CsCd4As3 (P4/mmm, tetragonal); evGW0@r²SCAN; calculated minimum vertical band gap: 0.661 eV
Fr6H2BrCl3 (Cm, monoclinic), -3% biaxial strain in the (100) plane; r2SCAN meta-GGA; volume per atom: 41.9 Å³ per atom
SrLiN (I4mm, tetragonal); WC (remark: without LO-TO splitting); highest phonon wavenumber at q = 0 (without LO–TO splitting): 572 1/cm
ordered SrBr0.75Cl1.25 (Pm, monoclinic), +3.6% shear strain between [100] and [010]; r2SCAN meta-GGA (remark: without LO-TO splitting); highest phonon wavenumber at q = 0 (without LO–TO splitting): 203 1/cm
FeSi-type PtAl; MS-PBEl; volume per atom: 14.5 Å³ per atom
Co2Al2PbSi (Imma, orthorhombic); r²SCAN+rVV10; magnetic moment per atom: 0.19 μB per atom
SnSi5 (I-4m2, tetragonal), +3.6% uniaxial strain along [110], other dimensions held; DFT (PBEsol); elastic strain energy: 11.60 meV atom⁻¹; uniaxial stress (+ tensile, − compressive): 4.616 GPa
Y5LuN6 (C2/m, monoclinic); HSE06 hybrid DFT; calculated minimum vertical band gap: 1.579 eV
Cu2GeS2Te (Imm2, orthorhombic), -2% uniaxial strain along [010]; SevenNet-l3i5 (machine-learned potential) (remark: without LO-TO splitting); highest phonon wavenumber at q = 0 (without LO–TO splitting): 330 1/cm
Pd2AuIn2 (P3m1, trigonal); WC; E_form: -0.41 eV atom⁻¹
MgWRh2 (P4/mmm, tetragonal), +1.5% biaxial strain in the (100) plane; DFT (PBEsol); volume per atom: 14.9 Å³ per atom
In3BP4 (P-4m2, tetragonal); DFT (PBEsol); E_form: 0.02 eV atom⁻¹
Al4AsS3 (I4/mmm, tetragonal), +1.2% uniaxial strain along [001]; TM; electronic DOS in a window of about ±0.2 eV centered on the Fermi energy: 0.330 states/eV per atom; elastic strain energy: 0.986 meV atom⁻¹; uniaxial stress (+ tensile, − compressive): 1.515 GPa
Zn2GaAl3O8 (R-3m, rhombohedral), +1.2% biaxial strain in the (0001) plane; DFT (PBEsol); elastic strain energy: 3.468 meV atom⁻¹; average of the two in-plane principal stresses (tension taken as positive): 4.706 GPa
Li2CaSi (F-43m, cubic); DFT (PBEsol) (remark: doubtful: the gap is so narrow that the bands may be inverted); hole effective mass mh* harmonically averaged over directions: 0.614 mₑ
Na3HF2 (Immm, orthorhombic); G0W0+BSE; exciton binding energy (lowest direct state): 1.965 eV; photon energy of the first optically allowed exciton resonance: 7.391 eV; refractive index at 589 nm including excitonic effects: 1.468
RhAg (Pm-3m, cubic); DFT (PBEsol) (remark: without LO-TO splitting); highest phonon wavenumber at q = 0 (without LO–TO splitting): 216 1/cm
HfZr4Cu (P4/mmm, tetragonal); BLYP; electronic DOS in a window of about ±0.4 eV centered on the Fermi energy: 1.169 states/eV per atom
NaGeCl3 (R3c, rhombohedral), +0.75% biaxial strain in the (0001) plane; vdW-DF2; volume per atom: 28.1 Å³ per atom
TlAsF6 (R-3); r2SCAN meta-GGA; calculated Eg: 5.45 eV
MgYAu4 (F-43m); PET-OMat-S (machine-learned potential); longitudinal wave speed cL in a polycrystal: 3.308 km s⁻¹; polycrystalline transverse sound velocity: 1.438 km s⁻¹; Debye temperature (elastic): 177.2 K
stannite Cu2HgGeTe4 (I-42m, tetragonal); PET-OMat-S+D3(BJ) (machine-learned potential); E_form: -0.05 eV atom⁻¹
LiInS2 (P3m1); SOGGA (remark: doubtful); hole effective mass mh* harmonically averaged over directions: 0.641 mₑ
Zn2GaPN4 (I-4, tetragonal); r²SCAN+D4; E_form: -0.66 eV atom⁻¹